Computed values

[ωB97M-V/SMD//B3LYP-D4 with 12 explicit outer waters] aqueous half-reaction [MoOCl2(H2O)3] + H⁺ + e⁻ ⇌ [MoCl2(OH)(H2O)3] (remark: the method's mean absolute error on like measurements is 0.19 V): standard reduction potential E° versus the standard hydrogen electrode = 0.22 V
[r2SCAN on r2SCAN+rVV10 geometries] freestanding anatase (I41/amd) TiO2 (100) slab with 8 cation layers, 2×1 cell, with 2 × (O replaced by 2 F) on each face per 72 Å² cell (remark: not checked against measurements): specific surface energy (mean of both faces, relative to the crystal and free HF and H2O at 0 K) = 0.03 J/m2, ΔE_rxn per O exchanged for 2 F (clean-slab reference, HF consumed, H2O formed, negative if favored) = -1.696 eV, absolute electrostatic potential energy difference between the vacuum regions on either side of the slab = 0.00 eV
[r²SCAN] amorphous 3:1:2 indium-gallium-zinc oxide, O atom (bonded to 4 In; 2.90 Å from the defect) at an O vacancy holding one H (charge +1; as H on metal; the missing O was bonded to 3 In and 1 Zn; nearest metals Zn at 2.0 Å, In at 2.2 Å, In at 2.5 Å, In at 2.5 Å and In at 3.6 Å) (remark: not checked against measurements; a learned potential made the glass; without the cell's charged background, about 0.2 eV higher per unit of positive charge; with the core hole its sign may differ): ΔEB(O 1s, initial state) with respect to the pristine-film O average = -0.10 eV, O 1s binding energy shift in the initial-state approximation, relative to the same atom without the defect = 0.14 eV
[RPBE//r2SCAN+rVV10] a-AlOF, reaction Al* + 3 F* + PMe3(g) → Al vacancy + AlF3(PMe3)(g) at a top Al atom (originally bonded to 4 F and 2 O), in a rebuilt form of the surface, 1.39 nm² cell (remark: not checked against measurements; one site of one small amorphous model): overall reaction energy, normalized per atom removed = 1.73 eV
[r2SCAN-D4//ωB97X-D3(BJ)] the gas-phase dissociative electron attachment e⁻ + MoMeF2 → MoF2⁻ + CH3 (remark: not checked against measurements; a ground state's spin is unsure): minimum energy thermochemically required for the reaction at 0 K = 1.18 eV
[HSE06 ΔSCF on r2SCAN geometries] C in Fd-3m, O on C's site, charge -2, atom: C with 1 O at 1.37 Å and 3 C at 1.51 to 1.59 Å, 1.4 Å from the defect (remark: such values missed their lab check): ΔBE(C 1s) vs. defect-free bulk = -0.23 eV
[LAK on r2SCAN geometries] low-density amorphous InGaZnO4 (4.75 g/cm³), In atom (with a share of the trapped electrons; neighbours O at 2.24, 2.25, 2.44 and 2.63 Å; nearest metal Ga at 3.15 Å; 3.74 Å from the defect) at an O vacancy holding one H (charge -1; as H on metal; the missing O was bonded to 2 In and 1 Ga; nearest metals Ga at 1.7 Å, In at 2.6 Å, Ga at 3.2 Å, Zn at 3.3 Å and In at 3.5 Å) (remark: such values missed their lab check, which had only other elements; a learned potential made the glass; it may ionize in a larger cell; metals trap two of the electrons, and in HSE06 such forms are almost never as stable as charge +1): indium-115 quadrupolar coupling C_Q = 185 MHz, quadrupolar asymmetry parameter ηQ = 0.72
[rev-vdW-DF2] subsurface interstitial P under the Si-terminated tetragonal MoSi2(112) surface, 1.2 P atoms/nm², most stable site up to 2.15 Å deep (remark: a host atom moved far off its site; metastable, as a structure with a displaced host atom lies over 1 eV lower): lowest of the three vibrational frequencies of P (host atoms fixed) = 299 cm-1, frequency ν of the second stiffest of the three localized P modes with the host held fixed = 347 cm-1, P vibrational frequency (highest of three modes, frozen lattice) = 465 cm-1
[r2SCAN+rVV10] Zr(NEtMe)4 adsorbed on bare Ru(0001), coverage 0.63 per nm², intact (remark: this method missed its lab check): ΔE_ads (negative means binding) = -4.16 eV
[ωB97M-V//PBE0-D3(BJ)] gas-phase reaction ReO3Et → ReO3H + C2H4 (remark: not checked against measurements): ΔrH(298 K) = 136.6 kJ/mol, Gibbs free energy of reaction at 298 K and 1 bar = 93 kJ/mol, Gibbs free energy of reaction at 500 K and 1 bar = 63 kJ/mol, Gibbs free energy of reaction at 700 K and 1 bar = 33 kJ/mol
[CCSD(T) with measured sublimation enthalpies] reaction MoOCl3(g) + 8/3 SiH(CH3)3(g) → Mo(s) + 7/3 SiCl(CH3)3(g) + 1/3 SiCl2(g) + CO(g) + 17/6 H2(g): reaction enthalpy at 298 K = -1.16 eV
[ωB97M-V//ωB97X-D3(BJ)] gas-phase dissociative electron attachment e⁻ + SiMe(vinyl) → SiMe + C2H3⁻ (remark: not checked against measurements): minimum energy thermochemically required for the reaction at 0 K = 3.00 eV
[r²SCAN] amorphous In-Ga-Zn oxide (In:Ga:Zn = 2:3:1), O atom (bonded to 1 In and 2 Ga; 2.60 Å from the defect) at an O vacancy (charge 0; the missing O was bonded to 1 In and 2 Ga; nearest metals Ga at 1.4 Å, Ga at 1.7 Å, In at 2.3 Å, Ga at 3.5 Å and Zn at 3.6 Å) (remark: such values missed their lab check; a learned potential made the glass): ¹⁷O C_Q = 5.67 MHz, quadrupolar asymmetry parameter ηQ = 0.52
[HSE06] O vacancy with added S near the amorphous HfO2/amorphous InGaZn4O7 interface, 0.2 Å into the amorphous HfO2 from interface 1 (remark: one site in one model; the defect moves or rebonds away from this site; a lower structure may be missing; includes a wider rearrangement of the stack; not checked against measurements): binding energy Eb referenced to an isolated S atom, positive for a bound state, with the defect charge unchanged at +2 = 0.80 eV, energy released on binding a free S atom, with the Fermi level at the valence-band maximum of amorphous InGaZn4O7 = 5.77 eV, dissociation energy for release of a free S atom, EF at midgap of a-InGaZn4O7 = 3.30 eV
[PBEsol on r2SCAN+rVV10 geometries] M-phase (P21/c) ZrO2 (001) film with 6 layers of metal ions and vacuum on both sides, with 2 HCl taken up on each face per 27 Å² cell (remark: not checked against measurements; sensitive to the arrangement of H): absolute electrostatic potential energy difference between the vacuum regions on either side of the slab = 0.01 eV
[rev-vdW-DF2//r2SCAN+rVV10] bare W(110), reaction C4H9* + NH3 → C4H10 + NH2* at a full inhibitor layer of butanethiol (bound by BuSH → C4H9* + S* + ½ H2; 2.7 per nm²), 1.48 nm² cell (remark: r2SCAN+rVV10 missed its lab check on layers' densities and losses; includes a rearrangement of the surface): ETS − EIS, with the adsorbed state as initial state (IS) = 0.96 eV
[RPBE//rev-vdW-DF2] elementary step SiH3SiH2* + * → SiH3* + SiH2* on Si-terminated CoSi2(111) (remark: a bond is so stretched that an adsorbate may be little more than its pieces; no saddle was found on the path): ΔE_max of the proposed path vs. adsorbed reactant = 0.14 eV
[r²SCAN] Ca2Pd2Ge in Fdd2, axes c < a < b: cell length a = 9.953 Å, b = 15.517 Å, length of lattice vector c = 5.550 Å
[rev-vdW-DF2] reaction of adsorbed cyclo[C(C)CHCHCHCH] with adsorbed O to adsorbed cyclo[C(C)CCHCHCH] and OH on Rh(211): C–H distance in the transition state, breaking bond = 1.79 Å, transition-state H–O distance for the bond being formed = 1.03 Å, imaginary frequency of the transition state (magnitude, rigid slab) = 97 cm-1, q_Bader(ads) at the TS = -1.18 e, zero-point vibrational energy correction to the forward reaction barrier = -0.09 eV
[harmonic transition-state theory on RPBE//rev-vdW-DF2] TiH* → Ti* + H* on the N,Ti-terminated (100) face of TiN: base-10 logarithm of the forward reaction rate constant in s⁻¹ at 200 °C = 0.8, base-10 logarithm of the forward reaction rate constant in s⁻¹ at 300 °C = 2.9, base-10 logarithm of the forward reaction rate constant in s⁻¹ at 400 °C = 4.3, log₁₀(k_−1/s⁻¹), reverse step, per site with θ = 1 for each reacting adsorbate, T = 300 °C = 11.2
[ωB97M-V/SMD//B3LYP-D4] second transition state in the aqueous cleavage of the Si-Si bond of SiHF2-SiH3 (a cluster model of silicon) by HF2⁻, 3 further explicit waters, etchant at 1 mol/L, associative path; at this point: Si-F forms and H transfer: Si(central)–Si(leaving) Wiberg index = 0.86, IAO charge on the central Si atom = 1.39 e, IAO charge q(Si) of the leaving atom = 0.25 e, WBI(Si–F, forming) = 0.19
[HSE06] diamond cubic Si in #227, Fe–H complex (Fe(i)–H(i)), charge +2, spin 3/2, about Cs symmetry, nucleus: Si with 4 Si at 2.35 to 2.39 Å and 1 Fe at 2.81 Å, 2.81 Å from the atom with the most spin: atomic spin population (Voronoi partitioning) = -0.015 electrons, s-projected spin magnetization within the atom's PAW sphere = 0.001 electrons, spin-up minus spin-down p occupation in the atom's PAW sphere = -0.009 electrons, integrated d spin density inside the atomic PAW sphere = 0.002 electrons
[PBE0-D3(BJ) on r2SCAN+rVV10 geometries] hydrogenated amorphous silicon carbonitride (SiCN:H) with 21% H (modelled as Si46N32C26H28), reaction Si-H + NH3 → Si-NH2 + H2 of one molecule with one Si-H bond, at one 1.47 Å bond picked as typical, with the attacked Si bonded to 1 H, 2 N and 1 C, and the leaving H to 1 Si (remark: the same calculation in r2SCAN+rVV10 missed its lab check on reaction energies; the glass is a bond-switching model; this glass's gap and easiest reactions may be those of defects): reaction energy ΔE (from the isolated molecule and bare glass, byproduct released as gas, negative if favorable) = 0.09 eV
[ωB97M-V/SMD//B3LYP-D4] the intermediate in the aqueous cleavage of the Si-O bond of Si(OH)2F-OSi(OH)3 (a cluster model of SiO2) by HCl, 3 further explicit waters, etchant at 1 mol/L, its parts already together, associative path; at this point: adduct: WBI(Si–O_leaving) = 0.42, IAO charge on the central Si atom = 1.82 e, IAO charge q(O) of the leaving atom = -0.87 e, Si-Cl Wiberg bond order (new bond) = 0.61
[PBE0-D3(BJ)/SMD//B3LYP-D4 with no outer waters] aqueous conversion of [Cu(CH2N5)(OH)(H2O)3] (square pyramidal, doublet, ligand bound by 1 ring N) to [Cu(CH2N5)(OH)(H2O)2] (square planar, doublet, ligand bound by 1 ring N), balanced by liquid water; ligand, in any protonation state: 5-aminotetrazolate (remark: not checked against measurements): standard free energy change ΔG° at 25 °C = -0.8 kJ/mol
[RPBE//rev-vdW-DF2] AlCu(100) slab in #12, outer planes as cut: Al/Cu/AlCu/Cu at depths of 0.0/0.1/1.2/2.3 Å, axes: 12.1 × 4.1 × 6.9 Å (remark: not checked against measurements): WF = 4.01 eV
[LC-ωPBE-D3(BJ)/SMD//B3LYP-D4] the aqueous oxidation of the Si-Si bond of Si(SiH3)2(OH)-SiH3 (a cluster model of silicon) by H2O2, 6 further explicit waters, etchant at 1 mol/L, multistep oxidation (remark: this method missed its lab check): activation free energy at 25 °C (largest rise from the reactants or any earlier minimum) = 105.5 kJ/mol, log10 of the Eyring rate constant per bond (s⁻¹) at 25 °C and 1 M etchant = -5.7
[PBEsol + transition-state theory with r2SCAN vibrations] Ru vacancy on Ru/Si-terminated Pnma Ru2Si(010), ideal cut (remark: the same calculation in r2SCAN missed its lab check on pure metals' adatoms; a lower path may exist; this ideal face wouldn't be stable in equilibrium): lg D_defect (D in cm²/s, 300 °C, ⊥ [100]) = -20.6, log10 of the surface-layer thickness–diffusivity product for mass transport (δD, cm^3 s^-1), 100 °C, across [100], at exact stoichiometry = -50.7, log10 of the surface-layer thickness–diffusivity product for mass transport (δD, cm^3 s^-1), 300 °C, across [100], at exact stoichiometry = -36.0, log10 of the surface-layer thickness–diffusivity product for mass transport (δD, cm^3 s^-1), 400 °C, across [100], at exact stoichiometry = -32.0
[optB88-vdW//rev-vdW-DF2] reaction TiCl4(g) + 2 Si2H6(g) → TiSi2(s) + 2 SiCl2(g) + 6 H2(g) (remark: this method missed its lab check, putting depositions too far uphill): reaction energy (electronic) = 2.61 eV, reaction free energy at 200 °C with each gas at 1 bar = -0.38 eV, reaction free energy at 300 °C with each gas at 1 bar = -0.94 eV, reaction free energy at 400 °C with each gas at 1 bar = -1.50 eV
[rev-vdW-DF2] Ru(chd)(CO)3 adsorbed on Ru/Si-terminated CsCl-type RuSi(110), chd: 1,3-cyclohexadiene (remark: this method missed its lab check): binding energy to the surface (negative if bound) = -0.63 eV, formation energy referenced to solid Ru and gas-phase CH4, H2O and H2 = 11.38 eV
[r2SCAN-D4//ωB97X-D3(BJ)] the gas-phase dissociative ionization e⁻ + Ga(C5Me5) → Ga⁺ + C5Me5 + 2 e⁻ (remark: not checked against measurements): minimum energy thermochemically required for the reaction at 0 K = 9.44 eV
[ωB97M-V//ωB97X-D3(BJ)] gas-phase dissociation HfF4(NMe3)⁻ → HfF3(NMe3)⁻ + F (remark: not checked against measurements; the ion is at best metastable; a dipole-bound anion wouldn't show in this basis): 0 K dissociation energy = 6.18 eV